First-principles data

monoclinic VCsCl₁₄ [#5] by r2SCAN+rVV10 -> electron density of states mass 16 m_e, effective density of conduction states at 300 K 1.7e+21 per cm³, distance to the next conduction band of its spin 0.22 eV, hole mass 29 m_e, hole mass within layers 20 m_e, hole density of states mass 11 m_e